r2SCAN+rVV10 gives ZrTi2Te6 (P-31m) an enthalpy of formation of -0.9 eV per atom. PBEsol predicts that CuBi3O6 (P2/m) has an enthalpy of formation of -1.1 eV per atom. HSE06 predicts that CsLi$_{2}$SeCl (I4mm, tetragonal) has an enthalpy of formation of -1.6 eV per atom. PBEsol gives VWIr$_{2}$ (Cmmm, orthorhombic) an enthalpy of formation of -0.4 eV per atom. HSE06 predicts that TiRh5 (Cmmm) has an enthalpy of formation of -0.5 eV per atom. PET-OMat-S (machine-learned potential) gives NaLuTe$_{2}$ (P$\bar{3}$m1, trigonal) an enthalpy of formation of -1.3 eV per atom. r2SCAN+SOC gives Cd$_{5}$ZnS$_{4}$Se$_{2}$ (Cm, monoclinic) (remark: doubtful: it includes the strain energy of another functional's geometry) an enthalpy of formation of -0.8 eV per atom. WC gives CuCdGaS$_{3}$ (Cm, monoclinic) (remark: doubtful: it includes the strain energy of another functional's geometry) an enthalpy of formation of -0.6 eV per atom. r2SCAN+D3(BJ)-ATM predicts that CsRbO$_{2}$ (C222$_{1}$, orthorhombic) has an enthalpy of formation of -1.2 eV per atom. r2SCAN+D3(BJ) predicts that monoclinic AlInGa2O6 (Cm) has an enthalpy of formation of -2.2 eV per atom. MS-PBEl gives LaRu2SiAs (I4mm) an enthalpy of formation of -0.9 eV per atom. r2SCAN predicts that In$_{3}$PAsBi (Imm2, orthorhombic) has an enthalpy of formation of -0.2 eV per atom. PET-OMAD-S (machine-learned potential) gives TaZrC$_{2}$ (Pmmn, orthorhombic) an enthalpy of formation of -0.9 eV per atom. r2SCAN+D3(BJ)-ATM predicts that LaAg$_{2}$InO$_{4}$ (P$\bar{3}$m1, trigonal) has an enthalpy of formation of -1.7 eV per atom. r2SCAN+D3(BJ) predicts that YHBrI (P6$_{3}$mc, hexagonal) has an enthalpy of formation of -1.7 eV per atom. BLYP+D3 gives CaInP (P3m1, trigonal) an enthalpy of formation of -0.9 eV per atom.